Calculated properties

formula; case; method; remark; energy of the segregated solute minus that of the solute on a substitutional site in bulk Cu [eV]
Al-doped Σ27(115)[11̄0] STGB in fcc Cu; substituting for Cu 0.3 Å from the boundary plane, one solute atom per 1.00 nm²; r²SCAN; this method missed its lab check; 0.01